zinc monoxide, Pd_Zn defect, charge -1, spin 1/2, about Cs symmetry, nucleus: Zn with 4 O at 1.97 to 1.98 Å, 5.05 Å from the atom with the most spin
functional: PBEsol on HSE06 geometries
remark: the isotropic part lacks core polarization
a_iso(⁶⁷Zn): 6.21 MHz
axial component (A∥ − A_iso)/2 of the ⁶⁷Zn hyperfine tensor: 0.41 MHz